Simulation summary

- free-standing (011) slab of monoclinic (P21/c) Hf0.5Zr0.5O2 with 8 cation layers, Hf and Zr in alternate planes, with 1 × (O added as a peroxide) on each face per 38 Å² cell: r²SCAN+rVV10 (remark: not checked against measurements) interlayer separation Δz between cation planes 7 and 8 (plane 1 on the higher-vacuum-level side) 1.367 Å